DFT results

r2SCAN run on tetragonal CdNiSn2N4 (I-4, tetragonal), periodic 1/1 multilayer finished: density of states within about 0.4 eV of the Fermi level = 0.272 states/eV per atom, spin polarisation near the Fermi level = -95.16 %, largest spin moment on one atom = 1.504 μB
PBEsol run on hexagonal ordered Ti2Al0.5Ga0.5O (P-6m2, hexagonal), periodic 1/1 multilayer finished: density of states within about 0.4 eV of the Fermi level = 0.573 states/eV per atom
r2SCAN run on CoPdMnNi (R3m), 1 + 1 superlattice finished: density of states within about 0.4 eV of the Fermi level = 0.827 states/eV per atom, spin polarisation near the Fermi level = -62.38 %, largest spin moment on one atom = 3.796 μB
OFR2 run on tetragonal LaPd2SbAs (P4/nmm, tetragonal) finished: density of states within about 0.4 eV of the Fermi level = 0.382 states/eV per atom
r2SCAN run on rhombohedral NbWB4 (R3m, rhombohedral), periodic 1/1 multilayer finished: density of states within about 0.4 eV of the Fermi level = 0.231 states/eV per atom
r²SCAN+rVV10 run on Pd4TeS (P-3m1), 2 + 2 superlattice finished: density of states within about 0.4 eV of the Fermi level = 0.505 states/eV per atom
r2SCAN run on Fe4RbKSe4 (P4/nmm), 2 + 2 superlattice finished: density of states within about 0.4 eV of the Fermi level = 0.607 states/eV per atom, spin polarisation near the Fermi level = -43.80 %, largest spin moment on one atom = 3.095 μB
r2SCAN run on tetragonal CuAuSn (I4/mmm, tetragonal) finished: density of states within about 0.4 eV of the Fermi level = 0.292 states/eV per atom
r2SCAN run on orthorhombic Ta2Zn3Pt3 (Pmm2, orthorhombic), periodic 1/1 multilayer finished: density of states within about 0.4 eV of the Fermi level = 0.504 states/eV per atom
PBEsol run on Zr3Ta3Ir2 (R32) finished: density of states within about 0.4 eV of the Fermi level = 0.799 states/eV per atom
PBEsol run on rhombohedral NbTaCo3Ag (R3m, rhombohedral) finished: density of states within about 0.4 eV of the Fermi level = 1.432 states/eV per atom, highest zone-centre vibration of the computed cell = 383.7 cm⁻¹
WC run on orthorhombic MnRh5 (Cmmm, orthorhombic) finished: density of states within about 0.4 eV of the Fermi level = 1.179 states/eV per atom, spin polarisation near the Fermi level = 24.98 %, largest spin moment on one atom = 2.696 μB